Calculated properties

RaCoTeO6 (P312), neutral Ra interstitial, 27-atom cell; PBEsol; mean density of states in a window of roughly ±0.4 eV centred on EF: 0.446 states/eV per atom; electron spin polarization in an energy window around EF: -35.21 %; total magnetic moment per cell: 1.004 μB; highest spin moment of any atom: 0.260 μB
TiNiCo6 (Fm-3m); PBEsol; V/N: 10.8 Å^3/atom
βII-lithium manganese orthosilicate; r2SCAN; highest spin moment of any atom: 4.226 μB
Cu1 F2 O2 Sr2 (#69); HSE06; mean density of states in a window of roughly ±0.4 eV centred on EF: 0.085 states/eV per atom
Hf1 La3 Sb5 (#193), Y_La, substitution level 1/12; MACE-MPA-0 (machine-learned potential); substitution energy E_sub: 0.66 eV
Pt3 Sn4 (#12), (110) facet, slab thickness = 8.0 Å; optB88-vdW; theoretical band gap: 0.00 eV
Cu1 Pd4 Sn1 (#12), (010) facet, slab thickness = 4.3 Å; r2SCAN; work function Φ: 4.61 eV
Cu2 S3 Zr1 (#11), two-dimensional (2D) nanosheet, 2L; HSE06+D3 (remark: doubtful: the cells may differ in a second way, such as a distortion that only some of them made, so their differences needn't come from the stated change); electron affinity: 4.33 eV
Ag2 Mg4 Sr1 (#136); PET-MAD-S 1.6 (machine-learned potential); V/N: 23.7 Å^3/atom
Ba1 Cl1 O2 Sb1 (#63); HSE06; theoretical band gap: 3.96 eV
BeAs2 (C2/c), Pb substituting for As (site 2 of 5), 1 in 16; LAK (remark: doubtful: it includes the strain energy of another functional's geometry); substitution energy E_sub: 1.72 eV
HfZr4C5 (I4/mmm), (110) surface, 7.0 Å film; HISS (remark: doubtful: it includes the strain energy of another functional's geometry); surface energy γ: 1.83 J/m2
C6 Cr23 (#225), Mo_Cr (3-fold site), substitution level 1/23; r2SCAN; substitution energy E_sub: 0.55 eV
Ti2NAs (R3m); r2SCAN; mean density of states in a window of roughly ±0.4 eV centred on EF: 0.260 states/eV per atom
Ag1 Al5 Ti4 (#123); PET-MAD-S 1.6 (machine-learned potential); elastic tensor component C44: 78.30 GPa; VRH Poisson's ratio: 0.272; isotropic aggregate VP: 6.409 km/s; transverse acoustic velocity vT in polycrystalline form: 3.586 km/s; Debye temperature from elastic wave velocities: 470.5 K
Al2 C1 Ta3 (#213), Be_Al, 6.25% Be doping; HSE06; theoretical occupied-unoccupied gap: 0.000 eV
Br6 In1 Sn1 V1 (#149), Se_Br, substitution level 1/18; HLE17 (remark: doubtful: the moment doesn't fit the electron count, so bands are partly filled on this k-mesh); total magnetic moment per cell: 5.237 μB; highest spin moment of any atom: 2.514 μB
1T-platinum ditelluride; r2SCAN; unit cell dimension a: 4.047 Å; c-axis length: 5.511 Å; vs experiment: a = 4.01, c = 5.2 Å (CdI2 type (C6))
Au4 Bi3 Sn2 (#12), (001) facet, slab thickness = 8.1 Å; HSE06; work function Φ: 4.31 eV
Co1 Fe3 Li4 O8 (#12), Vac_O⁰ (site 2 of 3), 32-atom supercell, elemental reference states; PBEsol (remark: doubtful: the cells may be in different spin or electronic states, so their differences needn't come from the stated change); defect formation energy: 3.33 eV
In1 Ir4 Y5 (#123), Vac_Ir⁰ (8-fold site), simulation box of 40 atoms; r2SCAN; average outward movement of the atoms coordinating the defect site: -0.008 Å; maximum host-atom displacement: 0.063 Å
H2 S1 Se1 Y2 (#164), S_Se⁰, simulation box of 54 atoms; HSE06; theoretical widest band gap in the vicinity of the Fermi level: 2.805 eV; theoretical occupied-unoccupied gap: 2.805 eV
FrMnSb (P4/nmm), P substituting for Sb, 1 in 8; HISS; theoretical widest band gap in the vicinity of the Fermi level: 1.417 eV; theoretical occupied-unoccupied gap: 1.417 eV; total magnetic moment per cell: 0.000 μB; highest spin moment of any atom: 4.686 μB
Al5 Ir1 Ni2 Rh2 (#160); r2SCAN; mean density of states in a window of roughly ±0.4 eV centred on EF: 0.401 states/eV per atom
CaTi3Bi4 (Fmmm), V substituting for Ti (site 2 of 2), 1 in 12; LDA; mean density of states in a window of roughly ±0.4 eV centred on EF: 0.558 states/eV per atom
Ga6 Ir4 Y1 (#121), (001) facet, slab thickness = 9.2 Å; MS0 (remark: doubtful: it includes the strain energy of another functional's geometry); surface energy γ: 1.80 J/m2
Re2 S1 Se3 (#2), two-dimensional (2D) nanosheet, layer number N = 1; HSE06+BSE; binding energy of the first direct exciton: 0.595 eV; photon energy of the first optically allowed exciton resonance: 1.454 eV
Pt8 Ta1 (#139); PET-OMat-S (machine-learned potential); V/N: 15.7 Å^3/atom
Mg6 Sr1 Zn4 (#187); r2SCAN (remark: doubtful); mean density of states in a window of roughly ±0.4 eV centred on EF: 0.340 states/eV per atom
Ge4 La1 Ni2 Y1 (#38), (110) facet, slab thickness = 7.4 Å; PBEsol; surface energy γ: 1.38 J/m2
Ga1 Sb1 Sr1 (#62), (100) facet, slab thickness = 12.1 Å; HSE06; mean density of states in a window of roughly ±0.2 eV centred on EF: 0.291 states/eV per atom
Ag3Sc2AlO6 (C2/m); WC (remark: doubtful); hole conductivity effective mass (directional harmonic mean): 2.151 mₑ